Calculated properties

Within r²SCAN, Ag2TeI4 in P4_2/mnm is found to have a V/N of 42.8 Å³/atom.

Fe2CrVO6 (iron chromium vanadium oxide) in R3 was studied in r²SCAN, where its V/N equals 9.9 Å³/atom.